Task: estimate the DFT-r2SCAN result for an O atom (bonded to 4 In; 3.06 Å from the defect) at an O vacancy (charge +2; the missing O was bonded to 3 In; nearest metals In at 2.3 Å, In at 2.3 Å, In at 2.6 Å, In at 3.0 Å and In at 3.5 Å) in amorphous In2O3 (remark: such values missed their lab check; a learned potential made the glass; includes a lasting rearrangement of the glass).
Answer: ¹⁷O NMR quadrupolar coupling parameter C_Q 1.98 MHz and electric field gradient asymmetry parameter 0.78